We ran r2SCAN+rVV10 on HfOSe (space group P213) and found that its ΔEf is -2.66 eV atom⁻¹.
When TlLaW2O8 (space group C2/c) is calculated with r2SCAN+rVV10, the ΔEf is -2.62 eV atom⁻¹.
When CaBeAlSiAs (space group P3m1) is calculated with r²SCAN, the bulk elastic modulus is 70 GPa.
We ran HSE06 on GaHf2TaO8 (gallium hafnium tantalum oxide) (space group I-42m) and found that its calculated energy gap is 5.25 eV.
When PbAl6P6Se2S24 (space group P1) is calculated with r2SCAN+rVV10, the ΔEf is -0.64 eV atom⁻¹.
When BeCdSn2P4 (beryllium cadmium tin phosphide) (space group I-4) is calculated with r²SCAN, the volume is 22.6 Å³/atom.
We ran r²SCAN on Ca2FePdH6 (space group P-3m1) and found that its ΔEf is -0.45 eV atom⁻¹.
When Sr2LaV2O7 (space group I4/mmm) is calculated with r²SCAN, the volume is 12.6 Å³/atom.
We ran PBEsol on Zr3B4S (space group P63/mmc) and found that its 300 K nanowire resistivity for a square cross section 8 nm on a side is 32.0 uOhm cm.
We ran r2SCAN+rVV10 on Cs5SnAs2P (space group P21/c) and found that its ΔEf is -0.57 eV atom⁻¹.
We ran r2SCAN with the gap of HSE06, with independent particles on Si3Se5S (space group P42/m) (gap: HSE06, wavelength: 193, period: 100, width: 30, height: 150) and found that its refractive index n of the film at 193 nm is 2.35 and its imaginary refractive index k of the film at 193 nm is 1.26.
When CdAlSbSe (space group Pmn21) is calculated with r2SCAN+rVV10, the volume is 28.5 Å³/atom.